We ran HSE06 on AgZr₂As₄ (space group P4̄m2) and found that its calculated bandgap is 0.00 eV.
We ran HSE06 on BaCuGe (space group P-6m2) and found that its calculated bandgap is 0.00 eV.